Calculated properties

Task: estimate the RPBE + transition-state theory with a kT/h prefactor result for a regular Si-Ge bond near the interface of SiO2 on Ge(001) (0.2 Å into the amorphous SiO2 from interface 2, total charge 0, reaction: Si-Ge + H2O → Si-OH + H-Ge) (remark: one path at one site in one model; not checked against measurements).
Answer: decadic logarithm of the forward rate constant in 1/s, corrected for zero-point energy, at 125 °C 2.8, decadic logarithm of the forward rate constant in 1/s, corrected for zero-point energy, at 400 °C 7.1, log10 of the ZPE-corrected reverse rate constant in s⁻¹ at 125 °C 2.9 and log10 of the ZPE-corrected reverse rate constant in s⁻¹ at 400 °C 7.2

Q: What does r²SCAN+rVV10 give for centrosymmetric orthorhombic (Pbcn) Hf0.75Zr0.25O2 with Ca dopants on 3.12% of the metal sites and dopant-compensating vacancies on 1.56% of the O sites (stress-free, one quasi-random Hf23Zr8CaO63 cell)?
A: The crystal volume per cation-sublattice site is 36.39 Å^3.

Task: estimate the r²SCAN result for V on Ti's site in TiB2 (P6/mmm).
Answer: Bader charge on V 1.31 e, V magnetic moment 0 μB, trace of the relaxation volume tensor -2.2 Å^3, minimum V-B distance 2.36 Å and minimum V-Ti distance 3.02 Å

Q: What does r²SCAN give for In diffusion by exchange with a vacancy in Ti2N (#136) (on Ti's site, paired with a vacancy of Ti)?
A: The μ(In) at the transition state is 0 μB, the transition-state relaxation volume is 4.3 Å^3, the closest In-N contact in the saddle-point configuration is 2.54 Å and the closest In-Ti contact in the saddle-point configuration is 2.66 Å.

Q: What does ωB97M-V//r²SCAN+rVV10 give for the reaction Li(dmae)* → Li vacancy + Li(dmae)(g) (dmae = 2-dimethylaminoethoxide) at a top Li atom (originally bonded to 5 F) on LiF(100) (1.18 nm² cell) (remark: not checked against measurements)?
A: The desorption energy of the volatile etch product is 3.79 eV.

Q: What does HISS give for substitutional N on an O site with added H near the amorphous Al2O3/amorphous InGaZnO4 interface (6.6 Å into the amorphous InGaZnO4 from interface 2) (remark: one site in one model; includes a wider rearrangement of the stack; an unsure charge correction; the passivant doesn't stay bonded at the defect; not checked against measurements)?
A: The Eb(H) at constant q = +5 (vs. free H atom, Eb > 0 means bound) is 1.92 eV, the Eb(H) at constant q = +4 (vs. free H atom, Eb > 0 means bound) is 3.15 eV and the Eb(H) at constant q = +3 (vs. free H atom, Eb > 0 means bound) is 3.46 eV.

Task: estimate the HSE result for a Mg–vacancy defect pair (MgSi–VSi) in 4H-SiC (on the quasi-cubic site of Si and the quasi-cubic site of Si, net spin 0 μB at charge 0 and 1 μB at charge -1, in a metastable form at charge 0) (remark: the same atoms are lower as another defect; may be a broken-symmetry spin state; such values missed their lab check).
Answer: full width at half maximum of the emission band at 0 K for electron capture at charge 0 0.40 eV

Task: estimate the rev-vdW-DF2 result for solid Ru(C9H15N2Si)2(cod) (C9H15N2Si has SMILES Cc1cc[n-]c(=N[Si](C)(C)C)c1) (molecular crystal, space group C2/c, 4 formula units per primitive cell).
Answer: average Ru–N bond length 2.118 Å, average Ru–C bond length 2.169 Å, minimum intermolecular C–H distance 2.57 Å, closest intermolecular H···H contact 2.21 Å and closest intermolecular C···C contact 3.40 Å

Q: What does r²SCAN+rVV10 give for the reaction O-Ta(NMe2)4* + NH3 → O-Ta(NH2)(NMe2)3* + HNMe2 (co-reactant's ligand exchange; following O-H* + Ta(NMe2)5 → O-Ta(NMe2)4* + HNMe2; the grafted Ta is bonded to one O of the surface) on hydroxylated α-cristobalite SiO2(101) with 4.9 single silanols per nm² (1.63 nm² cell)?
A: The product-state bond length of the newly formed Ta–N bond is 2.10 Å and the product-state bond length of the newly formed H–O bond is 0.99 Å.

Task: estimate the RPBE result for an O-vacancy center near the interface of a nitrided SiO2 gate dielectric on polar-oriented 4H-SiC (5.6 Å into the amorphous SiO2 from interface 1, the Si face, (0001), of 4H-SiC against nitrided SiO2, total charge 0, reaction: Si-Si + H2O → Si-OH + H-Si) (remark: one path at one site in one model; may include a change elsewhere in the stack; not checked against measurements).
Answer: initial-state energy relative to the isolated neutral site and gas-phase H2O 0.39 eV, transition-state energy relative to the isolated neutral site and gas-phase H2O 1.38 eV and final-state energy relative to the isolated neutral site and gas-phase H2O -1.68 eV

Q: What does LAK on r²SCAN geometries give for Si3Ge (P-4m2) with a substitutional Sb concentration of 3.8×10²⁰/cm³ (1.04% of Si lattice sites) (ordered alloy, periodic array of neutral dopants, site beside 2 Si and 2 Ge, at the undoped r2SCAN lattice, site symmetry mm2, no spin-orbit coupling) (remark: the same calculation in HSE06 missed its lab check; another form is close in energy, and other methods may prefer it)?
A: The theoretical energy gap change of the dopant-free host with an equal number of excess electrons in a homogeneous neutralizing background is 0.003 eV.

Task: estimate the HSE06 (relaxed in HSE06) result for hydrogen interstitial (H_i) in a-In-Hf-Zn-O with In:Hf:Zn = 3:1:2 (145-atom sample no. 3) (remark: a learned potential made the glass; not checked against measurements; the RPA puts such levels lower in energy).
Answer: energy below the CB edge at which the formation energies of the most stable +1 site and the most stable -1 site cross (hydride only for charge -1) -0.65 eV and E_CBM − ε(+1/-1), each charge state in its own ground-state site -0.32 eV